Computed values

RPBE//r²SCAN+rVV10 gives the reaction O-H* + Zr(NMe2)4 → O-Zr(NMe2)3* + HNMe2 (with further changes of bonds; Zr(NMe2)4 = tetrakis(dimethylamido)zirconium) on TiN(111) surface with a full O monolayer at bulk-continuation N sites, one in three O present as O-H (surface cell area 0.93 nm²) (remark: not checked against measurements; other bonds change too) an energy of the separated products relative to the separated reactants of -1.33 eV.
transition-state theory on optB88-vdW//r²SCAN+rVV10 predicts that the reaction [C4H7O2]* + HfCl4 → Cl* + [C4H7O2]HfCl3* at a full inhibitor layer of butanoic acid (bound by nPrCOOH → C4H7O2* + ½ H2; 6.1 per nm²) on bare Cu(111) (1.48 nm² cell, gas at 10 Pa) (remark: not checked against measurements; from a constrained structure, not a true saddle; the product can fall back, so it assumes a further step that takes 1 s; the top may be a constrained point on the way into the layer; with estimated vibrations) has a log10 of the net rate per site in s⁻¹ at 150 °C, for this reaction in the absence of competing ones of -16.6, a log10 of the net rate per site in s⁻¹ at 250 °C, for this reaction in the absence of competing ones of -15.5 and a log10 of the net rate per site in s⁻¹ at 350 °C, for this reaction in the absence of competing ones of -15.1.
transition-state theory on r²SCAN+rVV10 predicts that the reaction Hf(NMe2)4 → HfC8H24N4(H)* (in which the surface's O-H bond parts, with what it took from the surface in brackets; Hf(NMe2)4 = tetrakis(dimethylamido)hafnium) at a full inhibitor layer of isopropanol (bound by iPrOH + OH* → C3H7O* + H2O; 5.0 per nm²), less one molecule per cell, on amorphous HfO2 surface bearing 6.7 OH groups per nm² (lateral cell area 1.19 nm², under 10 Pa of gas) (remark: not checked against measurements; one patch of a glass that a learned potential made; the product can fall back, so it assumes a further step that takes 1 s; with estimated vibrations) has a log10 of the net rate per site in s⁻¹ at 150 °C, for this reaction in the absence of competing ones of -24.7, a log10 of the net rate per site in s⁻¹ at 250 °C, for this reaction in the absence of competing ones of -24.0 and a log10 of the net rate per site in s⁻¹ at 350 °C, for this reaction in the absence of competing ones of -23.4.
transition-state theory on rev-vdW-DF2//r²SCAN+rVV10 predicts that the reaction O-H* + Al(iBu)3 → O-Al(iBu)2* + isobutane (Al(iBu)3 = triisobutylaluminium) at a full inhibitor layer of (dimethylamino)trimethylsilane (bound by SiMe3(NMe2) + H* → SiC3H9* + C2H7N; 2.8 per nm²), less one molecule per cell, on amorphous SiO2 surface bearing 4.1 OH groups per nm² (lateral cell area 1.45 nm², under 10 Pa of gas) (remark: not checked against measurements; one patch of a glass that a learned potential made; the slab has a lower form; with estimated vibrations) has a log10 of the net rate per site in s⁻¹ at 150 °C, for this reaction in the absence of competing ones of -1.6, a log10 of the net rate per site in s⁻¹ at 250 °C, for this reaction in the absence of competing ones of -2.0 and a log10 of the net rate per site in s⁻¹ at 350 °C, for this reaction in the absence of competing ones of -2.3.
transition-state theory on optB88-vdW//r²SCAN+rVV10 gives bis(tert-butylimido)bis(dimethylamido)molybdenum adsorbed on a full inhibitor layer of butanethiol (bound by BuSH → C4H9S* + ½ H2; 6.1 per nm²), less one molecule per cell, on clean (110) facet of W (lateral cell area 1.48 nm², under 10 Pa of gas) (remark: not checked against measurements; the reference layer relaxed to a lower form; with estimated vibrations) a log10 θ_mol,eq (fractional, non-reactive) at 250 °C of -6.6.
transition-state theory on r²SCAN+rVV10 predicts that the reaction [C4H9Si]H* + Hf(NMe2)4 → [C4H9Si]Hf(NMe2)3* + HNMe2 (Hf(NMe2)4 = tetrakis(dimethylamido)hafnium) at a full inhibitor layer of butylsilane (bound by SiH3(nBu) → SiC4H10* + H2; 6.3 per nm²) on clean (0001) facet of Ru (lateral cell area 1.57 nm², under 10 Pa of gas) (remark: not checked against measurements; from a constrained structure, not a true saddle; the reference layer relaxed to a lower form; with estimated vibrations) has a log10 A (s⁻¹), reaction from the adsorbed state, 250 °C of 8.6 and a log10 of the rate constant from the adsorbed state in s⁻¹ at 250 °C of -99.3.
rev-vdW-DF2//r²SCAN+rVV10 predicts that the reaction Hf(NMe2)4 → C8H23HfN4* + H* (by C-H scission, on the surface's metal atoms; Hf(NMe2)4 = tetrakis(dimethylamido)hafnium) on bare β-Mo2N(001) (surface cell area 1.44 nm²) (remark: not checked against measurements; its electronic state is in doubt; r2SCAN+rVV10's magnetism here may be an artefact; the slab has a lower form) has a final-state energy with products adsorbed, relative to reactants at infinite separation of -3.72 eV.